DFT results

1. orthorhombic Y4Pt3Si in Pmm2: r²SCAN single-crystal elastic constant C44 41.9 GPa, single-crystal elastic constant C55 19.2 GPa, single-crystal elastic constant C66 48.6 GPa
2. hexagonal HfFeSi in P-62m: r²SCAN single-crystal elastic constant C11 271 GPa, single-crystal elastic constant C12 78.0 GPa, single-crystal elastic constant C13 120 GPa, single-crystal elastic constant C33 224 GPa, single-crystal elastic constant C44 147 GPa
3. BaIn2Sb2 in R-3m: r²SCAN+rVV10 single-crystal elastic constant C11 76.7 GPa, single-crystal elastic constant C12 20.0 GPa, single-crystal elastic constant C13 26.1 GPa, single-crystal elastic constant C33 63.6 GPa, single-crystal elastic constant C44 24.9 GPa, single-crystal elastic constant C14 12.7 GPa
4. Ni2CrS4 in Imma: r²SCAN single-crystal elastic constant C11 153 GPa, single-crystal elastic constant C12 50.1 GPa, single-crystal elastic constant C13 52.2 GPa, single-crystal elastic constant C22 148 GPa, single-crystal elastic constant C23 65.2 GPa, single-crystal elastic constant C33 139 GPa
5. triclinic CaY2Si3O10 in P-1: r²SCAN single-crystal elastic constant C11 243 GPa, single-crystal elastic constant C12 33.2 GPa, single-crystal elastic constant C13 41.8 GPa, single-crystal elastic constant C22 197 GPa, single-crystal elastic constant C23 49.2 GPa, single-crystal elastic constant C33 201 GPa
6. orthorhombic Au2ZnAl6 in Immm: r²SCAN single-crystal elastic constant C11 175 GPa, single-crystal elastic constant C12 84.9 GPa, single-crystal elastic constant C13 51.6 GPa, single-crystal elastic constant C22 155 GPa, single-crystal elastic constant C23 83.5 GPa, single-crystal elastic constant C33 185 GPa
7. orthorhombic C5H8FNO2 in P212121: r²SCAN+rVV10 single-crystal elastic constant C11 25.5 GPa, single-crystal elastic constant C12 15.9 GPa, single-crystal elastic constant C13 25.0 GPa, single-crystal elastic constant C22 38.3 GPa, single-crystal elastic constant C23 16.9 GPa, single-crystal elastic constant C33 46.7 GPa
8. orthorhombic Sr2AuGa3 in Pmm2: r²SCAN single-crystal elastic constant C44 37.3 GPa, single-crystal elastic constant C55 25.7 GPa, single-crystal elastic constant C66 30.2 GPa
9. tetragonal V2Ru3Ga in P4/mmm: r²SCAN single-crystal elastic constant C11 386 GPa, single-crystal elastic constant C12 190 GPa, single-crystal elastic constant C13 170 GPa, single-crystal elastic constant C33 407 GPa, single-crystal elastic constant C44 119 GPa, single-crystal elastic constant C66 134 GPa
10. triclinic Mn3FeCr2(PO4)6 in P1: r²SCAN+U single-crystal elastic constant C45 -5.6 GPa, single-crystal elastic constant C46 9.0 GPa, single-crystal elastic constant C56 7.7 GPa
11. cubic MgAgAu2 in Fm-3m: r²SCAN (remark: elastically unstable) single-crystal elastic constant C11 103 GPa, single-crystal elastic constant C12 111 GPa, single-crystal elastic constant C44 54.5 GPa
12. BaMn2Ru4O11 in C2/c: r²SCAN+U single-crystal elastic constant C46 -2.3 GPa
13. monoclinic Sr2As2O7 in C2/m: r²SCAN single-crystal elastic constant C46 22.9 GPa
14. black As: r²SCAN+rVV10 single-crystal elastic constant C44 5.0 GPa, single-crystal elastic constant C55 46.8 GPa, single-crystal elastic constant C66 11.2 GPa
15. tetragonal ZrNbIn2 in P4/mmm: r²SCAN single-crystal elastic constant C11 152 GPa, single-crystal elastic constant C12 114 GPa, single-crystal elastic constant C13 87.9 GPa, single-crystal elastic constant C33 170 GPa, single-crystal elastic constant C44 84.2 GPa, single-crystal elastic constant C66 90.7 GPa
16. orthorhombic Y4GaS2 in Cmcm: r²SCAN single-crystal elastic constant C44 28.6 GPa, single-crystal elastic constant C55 43.8 GPa, single-crystal elastic constant C66 70.4 GPa